monoclinic hafnium oxide (P21/c, monoclinic), yttrium-hydrogen pair (Y_Hf–H_i), charge +1, spin 1/2, about C1 symmetry, nucleus: O with 2 Hf at 2.14 to 2.17 Å and 1 Y at 2.39 Å, with the most spin by DD-PBE0 on HSE06 geometries → isotropic ¹⁷O hyperfine coupling a -40.8 MHz, axial ¹⁷O hyperfine coupling b (A∥ = a + 2b) -116 MHz, quadrupole coupling eQVzz/h of ¹⁷O -14.0 MHz, net spin on the atom (in its Voronoi cell) 0.781 electrons